monoclinic GeSb3Te6 (P2_1/m, no. 11) by r2SCAN+rVV10 => calculated density 6.10 g cm⁻³, decomposition energy ΔE_d (compound minus competing phases) 65 meV atom⁻¹, cohesive energy E_c 2.80 eV atom⁻¹, electronic DOS g(E_F) 0.34 per eV per atom
tetragonal CdGa2SiP4 (I-42m, no. 121) by r²SCAN => mean atomic volume 20.8 Å³ per atom